DFT results

compound & case & theory & remark & result \\
\hline
near-interface H interstitial at Al2SiO5 on GaN(0001) & 2.4 Å into the GaN from interface 2, the N face, (000-1), of GaN against Al2SiO5, bonded to 1 Ga + 1 N at charge +1, bonded to 2 Ga at charge -1 & HSE06 hybrid DFT & one site in one model; this method missed its lab check & isotropic H-1 hyperfine coupling constant of the atom with the largest spin density, charge state 0 1143.0 MHz \\
O vacancy with added 2 H near the interface of amorphous Al2O3 on ZnO(11-20) & 0.5 angstroms inside the ZnO from interface 1 & HSE06 hybrid DFT & one site in one model; this method missed its lab check & isotropic H-1 hyperfine coupling constant of the atom with the largest spin density, charge state +1 508.8 MHz \\